Simulation summary

HfTaMn<sub>2</sub>Ir<sub>2</sub>Al<sub>2</sub> (P-4m2, No. 115) by r²SCAN => N(E<sub>F</sub>) with SOC 0.54 per eV per atom, atomization energy per atom with SOC 5.62 eV per atom